Simulation summary

According to r2SCAN+rVV10, the (001) face of NaGeSiN3 [P2_1] has a semilocal electron affinity of 0.81 eV and a semilocal ionisation energy of 4.80 eV.
According to r2SCAN+rVV10, the (010) surface of TlIn3O3(OH)5F [Pmn21] has a semilocal electron affinity of 5.18 eV and a semilocal ionisation energy of 6.74 eV.
At the r2SCAN+rVV10 level, the (100) face of CuBF6 [P2_1/c] shows a semilocal electron affinity of 10.01 eV and a semilocal ionisation energy of 11.19 eV.
According to r2SCAN+rVV10, the (001) surface of Ga(OH)2F [P21/c] has a semilocal electron affinity of 2.43 eV and a semilocal ionisation energy of 7.25 eV.
According to r2SCAN+rVV10, the (0001) surface of HgGa2Se2 [R-3m] has a semilocal electron affinity of 4.13 eV and a semilocal ionisation energy of 5.47 eV.
At the r2SCAN+rVV10 level, the (010) face of AsP3S6 [P-1] shows a semilocal electron affinity of 3.90 eV and a semilocal ionisation energy of 5.96 eV.
According to r2SCAN+rVV10, the (010) face of NbCrInO7 [Pca2_1] has a semilocal electron affinity of 6.82 eV and a semilocal ionisation energy of 8.76 eV.
At the r2SCAN+rVV10 level, the (10-1) surface of RbKCuP [P21/m] shows a semilocal electron affinity of 0.14 eV and a semilocal ionisation energy of 1.39 eV.
At the r2SCAN+rVV10 level, the (42-1) surface of Gd2MoO6 [C2/c] shows a semilocal electron affinity of 3.97 eV and a semilocal ionisation energy of 6.33 eV.
At the r2SCAN meta-GGA level, the (0001) face of ilmenite-type NbLiO3 [R-3] shows a semilocal electron affinity of 2.45 eV and a semilocal ionisation energy of 6.97 eV. Experimentally, NbLiO3 (R3c) has an electron affinity of 1.5 eV.
According to r2SCAN+rVV10, the (10-1) surface of Ba2NdAlO5 [P21] (remark: 4f levels left out) has a semilocal electron affinity of 1.17 eV and a semilocal ionisation energy of 5.61 eV.
At the r2SCAN+rVV10 level, the (10-10) surface of MnSe [P63mc] (remark: about 0.3 eV less on a face of like energy) shows a semilocal electron affinity of 3.99 eV and a semilocal ionisation energy of 6.33 eV.
According to r2SCAN+rVV10, the (10-14) face of TlGa2B3O9 [P-3c1] has a semilocal electron affinity of 5.06 eV and a semilocal ionisation energy of 7.95 eV.
According to r2SCAN+rVV10, the (010) face of InSeO5H [P2_12_12_1] has a semilocal electron affinity of 5.16 eV and a semilocal ionisation energy of 8.51 eV.
At the r2SCAN meta-GGA level, the (001) surface of CsSeH [P21/m] shows a semilocal electron affinity of 1.40 eV and a semilocal ionisation energy of 4.56 eV.
At the r2SCAN+rVV10 level, the (001) face of Cs6As2Se7 [P2_1] (remark: from the mean of two faces 0.6 eV apart; about 0.6 eV more on a face of like energy) shows a semilocal electron affinity of 2.09 eV and a semilocal ionisation energy of 3.41 eV.